First-principles data

With PET-OMat-S (machine-learned potential), we obtain for MnFe₁₄Co (Cmmm) (uniaxially strained by -0.5% along [100]) a strain energy Es of 0.145 meV per atom and a uniaxial stress (+ tensile, − compressive) of -0.828 GPa.

With DD-r2SCANH, we obtain for A-type lanthana ([1-100]–[0001] shear strain: +4.5%) a calculated bandgap energy of 6.01 eV. When unstrained La2O3 (P-3m1) is measured, the band gap is 6.0 eV (approximate).

With GFN1-xTB (tight binding), we obtain for 8H-silicon carbide ([11-20]–[1-100] shear strain: +1.8%) a strain energy Es of 1.561 meV per atom and a shear component of the stress tensor of 2.462 GPa.

With LDA (VWN), we obtain for FeRhPdMn (I-4m2) an electronic density of states near the Fermi level (within about 0.2 eV) of 0.863 states/eV per atom, a Fermi velocity averaged over the Fermi surface of 2.793 10⁵ m/s and a maximum spin magnetic moment on a single atom of 3.120 Bohr magnetons.

Calculations on RbCoF3 (P4/mmm) with DFT (PBEsol) (remark: doubtful: it relaxed to a cell whose proportions differ from the given one's by over 8%) yield a magnetization M of 0.00 μB/atom.

Calculations on SrP (Fm-3m) with MS-PBEl (remark: doubtful: it includes the strain energy of another functional's geometry) yield a formation energy from the elements of -0.64 eV atom⁻¹.

Calculations on Sr4Li3Sn (Pmm2) with DFT (PBEsol) yield a formation energy from the elements of -0.18 eV atom⁻¹.

With r2SCAN meta-GGA, we obtain for AgZn2GaSe4 (I-42m) a calculated bandgap energy of 1.25 eV.

Calculations on a 2D form of zinc indium selenide with HSE06+D3(BJ) (remark: doubtful) yield a work function Φ of 6.69 eV.

With BEEF-vdW, we obtain for Ni₅Cu₇ (Cmmm) an electronic density of states near the Fermi level (within about 0.4 eV) of 0.884 states/eV per atom, a spin polarisation in the vicinity of the Fermi level of -22.25 % and a maximum spin magnetic moment on a single atom of 0.279 Bohr magnetons.

With SCAN0, we obtain for CsK₂Cr₃Te₆ (C2/m) (AFM, alternating (100) planes) (remark: doubtful: the k-points may have missed a band edge, or a crossing of bands) a calculated bandgap energy of 1.57 eV.

With PBEsol+DMFT, we obtain for ScFe₂AlO₆ (P4/mmm) a max. long-lived d moment (PM state) of 3.774 Bohr magnetons and a highest instantaneous on-site magnetic moment of the d electrons of 3.939 Bohr magnetons.

With DFT (PBEsol), we obtain for Mn₂HgC (R-3m) (120° spiral magnetic order) an electronic density of states near the Fermi level (within about 0.4 eV) of 0.990 states/eV per atom, a maximum spin magnetic moment on a single atom of 1.848 Bohr magnetons and an energy difference ΔE with respect to the FM-initialised solution of 181.9 meV per Mn atom.

Calculations on Bi₂Si₃O₉ (P6₃/m) (+0.75% (10-10) biaxial strain) with DFT (PBEsol) yield an electron band mass of 0.81 mₑ.

With HSE06@PBE, we obtain for HfSi₃S₈ (C2/m) a calculated minimum direct energy gap of 1.235 eV.

With r2SCAN meta-GGA, we obtain for CrNiCo4Al2 (R-3m) an electronic density of states near the Fermi level (within about 0.2 eV) of 0.503 states/eV per atom, a spin polarisation in the vicinity of the Fermi level of 59.88 % and a maximum spin magnetic moment on a single atom of 1.603 Bohr magnetons.

Calculations on Zr₂Nb₄TaMoGe₄ (I4mm) with r2SCAN meta-GGA yield an electronic density of states near the Fermi level (within about 0.4 eV) of 0.533 states/eV per atom, an elastic stiffness constant C11 of 358.3 GPa, an elastic stiffness constant C12 of 46.49 GPa, an elastic stiffness constant C13 of 99.04 GPa, an elastic stiffness constant C33 of 341.5 GPa and an elastic stiffness constant C44 of 55.79 GPa.

Calculations on LiCoCl₃ (Cmc2₁) with r2SCAN+D3(BJ) yield a volume per atom of 21.0 A^3/atom.

Calculations on PbHg₃S₂Se₂ (Fmm2) with DFT (PBEsol) yield an electron band mass of 0.24 mₑ.

Calculations on Ca₃OTe₂ (P-3m1) with DFT (PBEsol) (remark: doubtful: the cell is unstable against strain in DFT) yield an elastic stiffness constant C11 of 53.28 GPa, an elastic stiffness constant C12 of 64.24 GPa, an elastic stiffness constant C13 of 33.79 GPa, an elastic stiffness constant C33 of 89.85 GPa and an elastic stiffness constant C44 of 37.95 GPa.

With r2SCAN+D3(BJ), we obtain for Ge₂S₂SeTe (Pm) (+1.5% (100) biaxial strain) (remark: doubtful) a strain energy Es of 4.491 meV per atom.

Calculations on Mo15Sn2Se19 (R-3c) (-1% biaxial strain in the (0001) plane) with r2SCAN meta-GGA yield a strain component in the direction normal to (0001) of 1.093 %.

With SevenNet-0 (machine-learned potential), we obtain for Y6ScInN8 (C2/m) (+2% biaxial strain in the (001) plane) a volume per atom of 14.6 A^3/atom.

Calculations on CsTaBr6 (R-3) with WC yield an electron band mass of 0.68 mₑ.